Simulation summary

Crystal & Symmetry & Case & Method & Remark & Result \\
\hline
Al5AgTi4 & P4/mmm & neutral aluminum vacancy (VAl) (site 1 of 3), 40-site supercell, all Δμ = 0 relative to the elemental phases & DFT-HSE06 & doubtful: it includes the strain energy of another functional's geometry & E_f 3.17 eV \\
Y3PtAl3Si2 & P-62m & (10-10) surface, 5.9 Å film & MS-B86bl & - & electronic density of states near the Fermi level (within about 0.2 eV) 0.327 states/eV per atom \\